Simulation summary

1. BaPbZr₂O₆ in Pmm2, #25, uniaxial strain ∥ [001]: -1.6%: PBEsol (remark: doubtful) hole effective mass (harmonic mean over directions) 1.629 m₀
2. monoclinic In₂Ge₂O₇: rev-vdW-DF2 (remark: doubtful) hole effective mass (harmonic mean over directions) 1.276 m₀